## Al2CuO6Sb (Pna2_1)
r2SCAN+rVV10 results
calculated density: 5.34 g/cm³
formation energy ΔE_cp relative to the most competing phases: 169 meV per atom
E_coh: 5.34 eV atom⁻¹

## platinum gallium telluride Pt2Ga2Te5 (P-3m1)
r2SCAN+rVV10 results
atomic volume: 26.5 Å3/atom